Calculated properties

formula; space group; case; method; remark; result; experiment
monoclinic ScTaO4; P21, monoclinic; -; SevenNet-0+D3(BJ) (machine-learned potential); -; lowest Γ-point phonon frequency excluding acoustic modes (imaginary reported as negative) 105.5 1/cm; -
rhombohedral ordered Al0.8In0.2N; R-3m, rhombohedral; -; PET-OMat-S (machine-learned potential); -; volume per atom 9.3 Å³ per atom; -
orthorhombic Fe3CoNi; Fmm2, orthorhombic; (100)-plane biaxial strain: -3.6%; GGA-PBE; -; "average DOS within approximately ±0.2 eV of the Fermi level 0.794 states/eV per atom; spin polarization P close to the Fermi level -47.73 %; largest local magnetic moment (spin contribution) 2.571 μB"; -
tetragonal MnZn3; P4/mmm, tetragonal; -; MS2; -; magnetic moment per atom 0.00 Bohr magnetons per atom; -
CuCoPtNi; Pmmm; -; PET-OMat-S (machine-learned potential); without LO-TO splitting; top zone-centre optical mode 235 1/cm; -
orthorhombic SnO; Cmce, orthorhombic; relaxed from Cmc2_1; r2SCAN+rVV10; -; calculated electronic band gap 1.59 eV; SnO (P4/nmm): band gap 0.7 eV (indirect, approximate)
tetragonal KLaSn2O6; P4/mmm, tetragonal; under 2.5 GPa pressure; GGA-PBE; -; ΔV/V -1.676 %; -
rhombohedral Fe2Ni3; R-3m, rhombohedral; -; MACE-MPA-0 (machine-learned potential); -; "polycrystalline shear modulus in the Voigt-Reuss-Hill approximation 71.59 GPa; E_Hill 189.7 GPa; νH 0.325; polycrystalline longitudinal sound velocity 5.748 km/s; transverse sound velocity vt of the polycrystalline aggregate 2.930 km/s; Debye characteristic temperature from elastic data 433.5 K"; -